First-principles data

1. an O vacancy with added H near the interface of amorphous La2O3 on amorphous HfO2, 0.5 Å into the amorphous HfO2 from interface 1: HSE06 (remark: one site in one model; a lower structure may be missing; the passivant doesn't stay bonded at the defect; binding against interstitial H probably comes from the glass's unlike sites, not an attraction; includes a wider rearrangement of the stack; not checked against measurements) E_bind (> 0 if bound) relative to interstitial H 3.5 Å into amorphous HfO2, E_F at mid-gap (a-La2O3) 0.81 eV